First-principles data

Formula; Symmetry; Case; Method; Work function [eV]
NbPt2(010) surface; #71; -; r²SCAN; 5.2
Zr5Mo2Ge2C6(0001) surface; #194; -; r²SCAN; 5.6
Zr3Ta2Ga3C(103) surface; #123; -; r²SCAN; 3.7
Cr2Si9C9P4(11-20) surface; #160; NM calculation; r²SCAN; 4.7